First-principles data

Hf$_3$AlN(010) slab (space group Cmcm) by r2SCAN+rVV10 → E$_{surf}$ 2.5 J/m^2
Fe$_4$Ni(113) slab (space group Fmmm) by r2SCAN → work function φ 4.5 eV
PrBi$_7$Sn$_6$O$_{24}$ (space group P1) by HSE06 (remark: 4f levels left out) → calculated bandgap energy 2.8 eV
CaHf(BO$_3$)$_2$ (space group R$\bar{3}$) by an optimally tuned hybrid (PBE-based, with a spin-orbit correction) → calculated optimally tuned hybrid-functional separation between the lowest direct gap and the fundamental gap 0.00 eV
MnSnTeO$_6$ (space group P321) by r2SCAN+U → calculated E$_g$^dir 1.15 eV
DyPd2P2 (space group I4/mmm) by r2SCAN → E$_{form}$ -1.0 eV per atom
Hf$_3$Ga$_3$C$_5$ (space group P6$_3$/mmc) by r2SCAN → crystallographic density D$_x$ 9.91 g/cc, energy relative to competing phases 217 meV/atom, cohesive energy 6.35 eV per atom, DOS at E$_F$ 0.08 per eV per atom
La2Ir2Ga (space group Cmce), (130) surface by r2SCAN → E$_{surf}$ 1.1 J/m^2